First-principles data

Q: What does r2SCAN+rVV10 give for polar o-HfO₂ with 3.12% of the cations replaced by Ca and 1.56% of the O sites left vacant as compensation ((111)-oriented film at -1% biaxial strain, single Hf₃₁CaO₆₃ special quasirandom structure) (remark: not checked against measurements)?
A: The mean static k value at fixed strain is 20.3, the static dielectric constant normal to the film at fixed strain is 21.3, the mean electronic dielectric constant is 4.68, the εaa(0) at fixed strain, a being the long axis is 18.2, the ε22(0), electronic plus ionic, at fixed strain is 21.4 and the static dielectric constant along the polar c axis at fixed strain is 21.3.

Task: estimate the r²SCAN result for ZrO₂ with the monoclinic P21/c structure and 6.25% cationic substitution by Si (epitaxial constraint: polar phase (001), biaxial strain +1%, orientation of lowest energy for this phase, 1 SQS, Zr₃₀Si₂O₆₄) (remark: not checked against measurements).
Answer: mean static k value at fixed strain 19.0, εr,⊥ (static, clamped), long axis and twofold axis in the film's plane 21.5, mean electronic dielectric constant 4.73, lowest eigenvalue of the clamped static dielectric tensor 16.3, intermediate principal component of the static permittivity tensor (clamped) 19.1 and highest principal static relative permittivity at constant strain 21.6

Task: estimate the GGA-PBEsol result for anatase TiO2 with 1 Be for Ti and 1 O vacancy in 12 formula units (lowest arrangement found, stress-free, space group Cm, the ideal anatase cell's axes a ≤ b, single domain at 0 K and fixed strain) (remark: the same calculation in r2SCAN+rVV10 missed its lab check).
Answer: avg. static dielectric constant κ 37.8, a-axis static dielectric constant 49.3, static relative permittivity along the b axis 39.5 and static relative permittivity along the c axis 24.8

Task: estimate the r2SCAN+rVV10 result for P21/c Hf₀.₅Zr₀.₅O₂ (epitaxial constraint: polar phase (111), biaxial strain 0%, orientation of lowest energy for this phase, 1 SQS, Hf₁₆Zr₁₆O₆₄) (remark: not checked against measurements; the monoclinic phase is strongly distorted).
Answer: mean static k value at fixed strain 25.2, static out-of-plane κ at fixed strain, long axis ≈55° and twofold axis ≈55° from the film normal, normal within its acute angle 21.6, mean electronic dielectric constant 4.71, lowest eigenvalue of the clamped static dielectric tensor 16.0, intermediate principal component of the static permittivity tensor (clamped) 23.5 and highest principal static relative permittivity at constant strain 36.1

Q: What does LDA give for polar o-ZrO₂ with 18.8% of the cations replaced by Sb and 4.69% of the O sites left vacant as compensation (relaxed lattice parameters and positions (zero stress), one Zr₂₆Sb₆O₆₁ SQS, no configurational averaging)?
A: The mean static k value at fixed strain is 26.7, the εaa(0) at fixed strain, a being the long axis is 23.8, the ε22(0), electronic plus ionic, at fixed strain is 28.2 and the static dielectric constant along the polar c axis at fixed strain is 28.3.

Q: What does GGA-PBEsol give for perovskite-phase SrTiO₃ with Hf occupying 1 of the Ti sites in 4 formula units (film: (110), lattice clamped to: SrRuO₃, space group: P1, axes: pseudocubic a ≤ b, single domain, 0 K, fixed strain) (remark: the same calculation in r2SCAN+rVV10 missed its lab check; a very soft mode makes the permittivity uncertain normal to the film; for one orientation of the dopants; the cell is polar, so this may be a frozen ferroelectric's response; omits the quantum motion that keeps real SrTiO3 non-polar)?
A: The avg. static dielectric constant κ is 92.8, the static dielectric constant perpendicular to the film is 123, the a-axis static dielectric constant is 93.4, the static relative permittivity along the b axis is 113 and the static relative permittivity along the c axis is 71.7.

Task: estimate the r2SCAN+rVV10 result for Hf₀.₅Zr₀.₅O₂ with the monoclinic P21/c structure and dual cation substitution by Al (6.25%) and Ta (6.25%) (relaxed lattice parameters and positions (zero stress), one Hf₁₄Zr₁₄Al₂Ta₂O₆₄ SQS, no configurational averaging).
Answer: mean static k value at fixed strain 18.9, lowest eigenvalue of the clamped static dielectric tensor 15.7, intermediate principal component of the static permittivity tensor (clamped) 19.8 and highest principal static relative permittivity at constant strain 21.3

Q: What does LDA give for polar o-Hf₀.₅Zr₀.₅O₂ with 18.8% of the cations replaced by Tm and 4.69% of the O sites left vacant as compensation (relaxed lattice parameters and positions (zero stress), one Hf₁₃Zr₁₃Tm₆O₆₁ SQS, no configurational averaging) (remark: the polar phase is strongly distorted)?
A: The mean static k value at fixed strain is 27.8, the εaa(0) at fixed strain, a being the long axis is 21.4, the ε22(0), electronic plus ionic, at fixed strain is 25.3 and the static dielectric constant along the polar c axis at fixed strain is 36.7.

Task: estimate the r2SCAN+rVV10 result for cation–anion codoped Pca2₁ ZrO₂ (Al on 3.12% of cation sites, F on 1.56% of anion sites) (relaxed lattice parameters and positions (zero stress), one Zr₃₁AlO₆₃F SQS, no configurational averaging).
Answer: mean static k value at fixed strain 24.8, εaa(0) at fixed strain, a being the long axis 20.7, ε22(0), electronic plus ionic, at fixed strain 26.5 and static dielectric constant along the polar c axis at fixed strain 27.2

Q: What does HSE06 give for Hf₀.₅Zr₀.₅O₂:B (6.25 cat%) in the monoclinic P21/c phase with compensating V_O on 1.56% of sites (relaxed lattice parameters and positions (zero stress), one Hf₁₅Zr₁₅B₂O₆₃ SQS, no configurational averaging)?
A: The mean static k value at fixed strain is 17.4, the lowest eigenvalue of the clamped static dielectric tensor is 15.2, the intermediate principal component of the static permittivity tensor (clamped) is 17.9 and the highest principal static relative permittivity at constant strain is 19.0.

Task: estimate the r²SCAN result for polar o-ZrO₂ with 9.38% of the cations replaced by Sr and 4.69% of the O sites left vacant as compensation (relaxed lattice parameters and positions (zero stress), one Zr₂₉Sr₃O₆₁ SQS, no configurational averaging).
Answer: mean static k value at fixed strain 28.0, εaa(0) at fixed strain, a being the long axis 23.3, ε22(0), electronic plus ionic, at fixed strain 27.7 and static dielectric constant along the polar c axis at fixed strain 33.0

Task: estimate the r2SCAN+rVV10 result for Hf₀.₅Zr₀.₅O₂:Sb (12.5 cat%) in the monoclinic P21/c phase with compensating V_O on 3.12% of sites (relaxed lattice parameters and positions (zero stress), one Hf₁₄Zr₁₄Sb₄O₆₂ SQS, no configurational averaging).
Answer: mean static k value at fixed strain 21.3, lowest eigenvalue of the clamped static dielectric tensor 17.5, intermediate principal component of the static permittivity tensor (clamped) 21.7 and highest principal static relative permittivity at constant strain 24.7

Q: What does r2SCAN+rVV10 give for ZrO₂ in the monoclinic P21/c structure with 1.56% O-site vacancies, uncompensated (coherent with the polar phase's (001) plane at 0% biaxial strain, in its own energetically preferred orientation, Zr₃₂O₆₃ simulation cell) (remark: not checked against measurements)?
A: The mean static k value at fixed strain is 19.9, the static κ normal to the film at fixed strain, long axis out-of-plane, 2-fold axis in-plane is 16.4, the mean electronic dielectric constant is 5.11, the lowest eigenvalue of the clamped static dielectric tensor is 16.1, the intermediate principal component of the static permittivity tensor (clamped) is 21.3 and the highest principal static relative permittivity at constant strain is 22.4.

Q: What does LDA give for perovskite-phase SrTiO₃ with 2 neodymium substituted for strontium and 1 strontium vacancy for every 4 formula units (Cm symmetry, lowest in energy of the configurations tested, zero-stress cell, axes apc ≤ bpc ≤ cpc, single domain at constant strain and 0 K) (remark: the same calculation in r2SCAN+rVV10 missed its lab check; functionals disagree over twofold along one direction; the cell is polar, so this may be a frozen ferroelectric's response; omits the quantum motion that keeps real SrTiO3 non-polar)?
A: The avg. static dielectric constant κ is 123, the a-axis static dielectric constant is 158, the static relative permittivity along the b axis is 117 and the static relative permittivity along the c axis is 94.4.

Q: What does LDA give for aluminum- and germanium-doped Pca2_1 Hf₀.₅Zr₀.₅O₂ with the two dopants on 12.5% and 6.25% of the cation sites respectively and 3.12% of the O sites vacant for charge compensation (relaxed lattice parameters and positions (zero stress), one Hf₁₃Zr₁₃Al₄Ge₂O₆₂ SQS, no configurational averaging) (remark: the cell is held, and may deform if free)?
A: The mean static k value at fixed strain is 22.8, the εaa(0) at fixed strain, a being the long axis is 19.0, the ε22(0), electronic plus ionic, at fixed strain is 23.8 and the static dielectric constant along the polar c axis at fixed strain is 25.6.

Q: What does LDA give for CaHfO₃ crystallized in a perovskite lattice (biaxially strained (110) film, ε = +2%, Pnma structure, apc ≤ bpc, single domain, clamped (constant strain), T = 0 K) (remark: not checked against measurements)?
A: The avg. static dielectric constant κ is 35.2, the static dielectric constant perpendicular to the film is 25.0, the a-axis static dielectric constant is 24.3, the static relative permittivity along the b axis is 24.3 and the static relative permittivity along the c axis is 57.2.

Task: estimate the LDA result for Sc,F-codoped t-ZrO₂ (P42/nmc) with 3.12% Sc on the cation sublattice and 1.56% F on the anion sublattice (relaxed lattice parameters and positions (zero stress), one Zr₃₁ScO₆₃F SQS, no configurational averaging) (remark: the same calculation in r2SCAN+rVV10 missed its lab check).
Answer: mean static k value at fixed strain 40.6, lowest eigenvalue of the clamped static dielectric tensor 20.3, intermediate principal component of the static permittivity tensor (clamped) 49.6 and highest principal static relative permittivity at constant strain 51.8

Q: What does GGA-PBEsol give for tetragonal (P42/nmc) HfO₂ with Zr on 75% of the cation sites, the dopants occupying adjacent cation planes in turn, normal to the c axis of the polar phase (supercell of Zr₂₄Hf₈O₆₄, σij = 0 for all components) (remark: the same calculation in r2SCAN+rVV10 missed its lab check)?
A: The mean static k value at fixed strain is 57.0, the lowest eigenvalue of the clamped static dielectric tensor is 19.2, the intermediate principal component of the static permittivity tensor (clamped) is 74.4 and the highest principal static relative permittivity at constant strain is 77.4.

Q: What does LDA give for polar o-HfO₂ co-doped on the cation sublattice with La (12.5%) and Ta (12.5%) (relaxed lattice parameters and positions (zero stress), one Hf₂₄La₄Ta₄O₆₄ SQS, no configurational averaging)?
A: The mean static k value at fixed strain is 25.4, the εaa(0) at fixed strain, a being the long axis is 21.9, the ε22(0), electronic plus ionic, at fixed strain is 27.3 and the static dielectric constant along the polar c axis at fixed strain is 27.0.

Q: What does GGA-PBEsol give for polar orthorhombic (Pca21) Hf0.5Zr0.5O2 with Ce on 6.25% of the cation sites ((001) film at -2% biaxial strain, one quasi-random Hf15Zr15Ce2O64 cell) (remark: not checked against measurements)?
A: The mean static k value at fixed strain is 23.9, the static dielectric constant normal to the film at fixed strain is 25.7, the mean electronic dielectric constant is 5.50, the εaa(0) at fixed strain, a being the long axis is 20.9, the ε22(0), electronic plus ionic, at fixed strain is 25.2 and the static dielectric constant along the polar c axis at fixed strain is 25.7.

Q: What does r²SCAN give for the polar Pca2₁ phase of ZrO₂ with 6.25 cat.% Ge ((001)-oriented film at -1% biaxial strain, single Zr₃₀Ge₂O₆₄ special quasirandom structure) (remark: not checked against measurements)?
A: The mean static k value at fixed strain is 26.6, the static dielectric constant normal to the film at fixed strain is 31.4, the mean electronic dielectric constant is 4.98, the εaa(0) at fixed strain, a being the long axis is 20.3, the ε22(0), electronic plus ionic, at fixed strain is 28.1 and the static dielectric constant along the polar c axis at fixed strain is 31.4.

Task: estimate the r²SCAN result for lanthanum- and aluminum-doped Pca2_1 ZrO₂ with the two dopants on 6.25% and 6.25% of the cation sites respectively and 3.12% of the O sites vacant for charge compensation (relaxed lattice parameters and positions (zero stress), one Zr₂₈La₂Al₂O₆₂ SQS, no configurational averaging) (remark: the polar phase is strongly distorted; linear only in small fields).
Answer: mean static k value at fixed strain 35.1, εaa(0) at fixed strain, a being the long axis 22.4, ε22(0), electronic plus ionic, at fixed strain 32.2 and static dielectric constant along the polar c axis at fixed strain 50.8

Task: estimate the GGA-PBEsol result for P21/c monoclinic Hf₀.₅Zr₀.₅O₂ with cation-site Y (3.12%) and anion-site H (1.56%) (relaxed lattice parameters and positions (zero stress), one Zr₁₆Hf₁₅YO₆₃H SQS, no configurational averaging).
Answer: mean static k value at fixed strain 19.2, lowest eigenvalue of the clamped static dielectric tensor 15.8, intermediate principal component of the static permittivity tensor (clamped) 19.9 and highest principal static relative permittivity at constant strain 21.7

Task: estimate the LDA result for B1 MgO with 2 substitutional Be on the Mg sublattice per 16-formula-unit supercell (one quasi-random cell, (001) film clamped to the lattice of NbN, space group P1, pseudocubic axes a ≤ b, single domain at 0 K and fixed strain) (remark: the same calculation in r2SCAN+rVV10 missed its lab check; r2SCAN+rVV10 misses the rise in permittivity seen in real (Be,Mg)O films).
Answer: avg. static dielectric constant κ 14.3, static dielectric constant perpendicular to the film 7.68, a-axis static dielectric constant 17.6, static relative permittivity along the b axis 17.5 and static relative permittivity along the c axis 7.69

Q: What does r2SCAN+rVV10 with PBEsol's Born charges and ε∞ give for rutile TiO₂ with 3 Ti replaced by Ce in a supercell of 8 formula units (one quasi-random cell, stress-free, space group C2, the ideal rutile cell's axes a ≤ b, single domain at 0 K and fixed strain) (remark: this method missed its lab check; the cell is polar, so this may be a frozen ferroelectric's response; undoped rutile TiO2 comes out much too soft)?
A: The avg. static dielectric constant κ is 45.5, the a-axis static dielectric constant is 40.7, the static relative permittivity along the b axis is 40.7 and the static relative permittivity along the c axis is 55.1.

Task: estimate the r2SCAN+rVV10 result for tetragonal (P42/nmc) HfO2 (clamped to the polar phase's (001) plane at -3% biaxial strain, in its own lowest orientation) (remark: this method missed its lab check).
Answer: mean static k value at fixed strain 52.1, static εr normal to the film (constant strain, C4 axis along the film normal) 16.3, lowest eigenvalue of the clamped static dielectric tensor 16.3, intermediate principal component of the static permittivity tensor (clamped) 60.0 and highest principal static relative permittivity at constant strain 79.9

Task: estimate the r2SCAN+rVV10 result for HfO₂:Mg (3.12 cat%) in the monoclinic P21/c phase with compensating V_O on 1.56% of sites (epitaxial constraint: polar phase (001), biaxial strain +1%, orientation of lowest energy for this phase, 1 SQS, Hf₃₁MgO₆₃) (remark: not checked against measurements).
Answer: mean static k value at fixed strain 17.6, static κ normal to the film at fixed strain, long axis out-of-plane, 2-fold axis in-plane 14.8, mean electronic dielectric constant 4.53, lowest eigenvalue of the clamped static dielectric tensor 14.5, intermediate principal component of the static permittivity tensor (clamped) 19.0 and highest principal static relative permittivity at constant strain 19.2

Q: What does GGA-PBEsol give for P42/nmc-phase HfO₂ whose cation sites are 6.25% Y and whose O sites are 1.56% vacant, the vacancies compensating the dopant (epitaxial constraint: polar phase (001), biaxial strain -3%, orientation of lowest energy for this phase, 1 SQS, Hf₃₀Y₂O₆₃) (remark: the same calculation in r2SCAN+rVV10 missed its lab check)?
A: The mean static k value at fixed strain is 41.5, the static εr normal to the film (constant strain, C4 axis along the film normal) is 20.1, the lowest eigenvalue of the clamped static dielectric tensor is 20.1, the intermediate principal component of the static permittivity tensor (clamped) is 50.6 and the highest principal static relative permittivity at constant strain is 53.7.

Q: What does HSE06 give for Hf₀.₅Zr₀.₅O₂:Dy (12.5 cat%) in the monoclinic P21/c phase with compensating V_O on 3.12% of sites (relaxed lattice parameters and positions (zero stress), one Hf₁₄Zr₁₄Dy₄O₆₂ SQS, no configurational averaging)?
A: The mean static k value at fixed strain is 18.0, the lowest eigenvalue of the clamped static dielectric tensor is 15.7, the intermediate principal component of the static permittivity tensor (clamped) is 18.3 and the highest principal static relative permittivity at constant strain is 19.9.

Q: What does GGA-PBEsol give for an anatase TiO₂ supercell of 12 formula units with 2 Zn and 4 Ta substituting for Ti (energetically most favorable arrangement found, stress-free cell (P-1), referred to ideal anatase axes with a ≤ b, mechanically clamped single-domain response at 0 K) (remark: the same calculation in r2SCAN+rVV10 missed its lab check)?
A: The avg. static dielectric constant κ is 35.5, the a-axis static dielectric constant is 38.6, the static relative permittivity along the b axis is 44.6 and the static relative permittivity along the c axis is 23.2.

Task: estimate the HSE06 result for baddeleyite-type (P21/c) HfO₂ with Si substituting 3.12% of the cations and uncompensated vacancies on 1.56% of the O sites (relaxed lattice parameters and positions (zero stress), one Hf₃₁SiO₆₃ SQS, no configurational averaging) (remark: not checked against measurements).
Answer: mean static k value at fixed strain 17.2, mean electronic dielectric constant 4.34, lowest eigenvalue of the clamped static dielectric tensor 14.3, intermediate principal component of the static permittivity tensor (clamped) 17.3 and highest principal static relative permittivity at constant strain 20.0

Q: What does r2SCAN+rVV10 give for polar o-ZrO₂ with 6.25% of the cations replaced by La and 1.56% of the O sites left vacant as compensation ((001)-oriented film at -1% biaxial strain, single Zr₃₀La₂O₆₃ special quasirandom structure) (remark: not checked against measurements)?
A: The mean static k value at fixed strain is 25.4, the static dielectric constant normal to the film at fixed strain is 28.9, the mean electronic dielectric constant is 5.02, the εaa(0) at fixed strain, a being the long axis is 21.6, the ε22(0), electronic plus ionic, at fixed strain is 25.8 and the static dielectric constant along the polar c axis at fixed strain is 28.9.